First-principles data

At the r2SCAN meta-GGA level, a neutral Na vacancy in NaIrPb2O6 (R3) (40-atom cell, from the pure elements) shows an E$_{form}$ of 3.57 eV.